DFT results

1. pristine molybdenum (110) substrate, surface Mo atom (bonded to 10 Mo, and to 3 C of the adsorbate; level with the adsorbate-free surface's top heavy atom) beside intact adsorbed aniline, surface coverage 0.89 nm⁻²: PBEsol ΔSCF on r2SCAN+rVV10 geometries (remark: its lab check passed, but had no case like this) Mo 3d5/2 XPS peak position on a Fermi-referenced binding-energy scale calibrated with one measured line 227.73 eV, XPS chemical shift of Mo 3d5/2 from the substrate component -0.16 eV